{"compound": "ZnPb2TeO6", "space_group": "R-3", "method": "r2SCAN", "r2SCAN electronic dielectric constant": 5.48}
{"compound": "ilmenite-type BiNaO3", "method": "PBEsol", "mean specific surface energy of the Wulff polyhedron [J/m^2]": 0.51, "area fraction of the dominant facet family in the Wulff shape [%]": 45, "particle flatness (Wulff model)": 2.93, "Wulff shape elongation": 1, "particle sphericity from the Wulff construction": 0.78, "5 nm particle formation energy [eV per atom]": -1.138}
{"compound": "ThTe2 (013)", "space_group": "Immm", "method": "r2SCAN+rVV10", "surface formation energy [J/m^2]": 0.50}
{"compound": "Ni2LaB2C (112)", "space_group": "I4/mmm", "system": "spin polarization neglected", "method": "r2SCAN", "WF [eV]": 3.43}